gas-phase DI process e⁻ + BH(AsH3) → 2e⁻ + BH⁺ + AsH3 by B2GP-PLYP-D3(BJ)//ωB97X-D3(BJ) (remark: not checked against measurements; a ground state's spin is unsure; a species has a lower, rearranged form; the neutral has a lower form) => minimum energy thermochemically required for the reaction at 0 K 9.91 eV
gas-phase ion-pair formation e⁻ + GeMe2(iPr) → GeMe2⁻ + iPr⁺ + e⁻ by r2SCAN-D4//ωB97X-D3(BJ) (remark: not checked against measurements) => minimum energy thermochemically required for the reaction at 0 K 8.45 eV